Simulation summary

VZrN2 (P4/mmm, tetragonal) was studied in SevenNet-0 (machine-learned potential), where its shear modulus (VRH average) equals 71.44 GPa, its E_VRH equals 198.9 GPa, its elastic modulus C11 equals 398.7 GPa, its elastic modulus C12 equals 311.4 GPa, its elastic modulus C13 equals 177.2 GPa and its elastic modulus C33 equals 647.8 GPa.
CsO3Cl (R3m, rhombohedral) was studied in r²SCAN, where its shear modulus (VRH average) equals 9.66 GPa, its E_VRH equals 24.58 GPa, its elastic modulus C11 equals 35.94 GPa, its elastic modulus C12 equals 12.98 GPa and its elastic modulus C13 equals 12.04 GPa.
Co2IrSi6 (Immm, orthorhombic) was studied in PET-OMat-S (machine-learned potential), where its shear modulus (VRH average) equals 54.56 GPa and its E_VRH equals 148.6 GPa.
Within SevenNet-0 (machine-learned potential), Rb2SrCaBr6 (P21/c) is found to have a shear modulus (VRH average) of 6.63 GPa and an E_VRH of 17.46 GPa.